First-principles data

| compound | symmetry | case | functional | remark | result |
|---|---|---|---|---|---|
| F3 K1 Mn1 | P2₁/m, #11 | (100) surface plane, d_slab = 8.8 Å | GGA-PBEsol | not the ground state | largest local magnetic moment (spin contribution) 4.339 μ_B |
| Al1 N1 V2 | R3̄m, #166 | (112̄0) surface plane, d_slab = 4.3 Å | GGA-PBEsol | - | density of states N(E) averaged over approximately EF ± 0.2 eV 1.000 states/eV per atom |
| P1 Ru1 Ti1 | P31m, #157 | - | GGA-PBEsol | - | density of states N(E) averaged over approximately EF ± 0.4 eV 0.678 states/eV per atom |
| NaAuS2O8 | P21/c | neutral O vacancy (site 1 of 4), 48-atom cell, from the pure elements | MACE-MPA-0 (machine-learned potential) | - | ΔEf 2.21 eV |
| Heusler FeCo₂Ga | - | Ir(Ga) center, substitution level 1/8 | GGA-PBEsol | - | substitutional energy 1.54 eV |
| imiterite (Ag₂HgS₂) | - | (100) surface plane, d_slab = 11.6 Å | HSEsol | doubtful: it includes the strain energy of another functional's geometry | E_surf 0.40 J m⁻² |
| ordered K₀.₅Na₀.₅GeAs | P3m1, #156 | (112̄0) surface plane, d_slab = 7.6 Å | HSE06 | - | computed lowest direct bandgap 1.194 eV |
| chalcopyrite CdGeAs2 | I-42d | Te substituting for As, 1 in 16 | rev-vdW-DF2 | - | substitutional energy 0.15 eV |